Computed values

* hexagonal ScCuIn (P6₃/mmc): SCAN+rVV10 electronic density of states near the Fermi level (within about 0.2 eV) 0.609 states/eV per atom